DFT results

We ran r2SCAN+rVV10 with HSE06 band edges on Fm-3m Cu(110) on Fm-3m LuN(100), fit 2 (remark: this method failed a lab check: a barrier's change between two metals on one substrate) and found that its Schottky barrier to the conduction band is -0.0474 eV and its Schottky barrier to the valence band is 1.11 eV.
We ran r2SCAN+rVV10 with HSE06 band edges on the Ni3S2 (01-12) [R32]/Ag2O (110) [Pn-3m] contact (remark: this method failed a lab check: a barrier's change between two metals on one substrate) and found that its Schottky barrier to the conduction band is 0.0398 eV and its Schottky barrier to the valence band is 0.991 eV.
We ran r2SCAN+rVV10 on Im-3m Mo(110) on P42/mnm ZnF2(100), fit 3 and found that its minimum interfacial distance is 2.10 Å and its interface dipole potential is -1.26 eV.
We ran DFT-r2SCAN on AuCu3-type Ga3Lu and found that its K_0 is 77 GPa.